{"formula": "Rh₃In (100) surface", "sg": "I4/mmm", "case": "5.9 Å thin film", "xc": "PET-OMat-S (machine-learned potential)", "specific surface energy [J m-2]": 1.76}
{"formula": "YPt₂Al (10-10) surface", "sg": "P6₃/mmc", "case": "3.7 Å thin film", "xc": "PET-OMAD-S (machine-learned potential)", "specific surface energy [J m-2]": 1.93}
{"formula": "PbSn₂S₂Se (110) surface", "sg": "Cmc2₁", "case": "17.0 Å thin film", "xc": "LAK", "remark": "doubtful: it includes the strain energy of another functional's geometry", "specific surface energy [J m-2]": 0.05}
{"formula": "Ir₂CoNi (100) surface", "sg": "I-4m2", "case": "7.2 Å thin film", "xc": "r²SCAN", "remark": "doubtful: the reference from which the result counts may be unsound", "specific surface energy [J m-2]": 2.42}